Pt-Au compound PtAu₂ (P3̄m1, trigonal), (0001) face, 14.1 Å thick layer by DFT-r2SCAN => average nearest-neighbor distance 2.851 Å, height difference between the highest and lowest nuclei in the film 11.85 Å, minimum atomic pair distance r_min 2.851 Å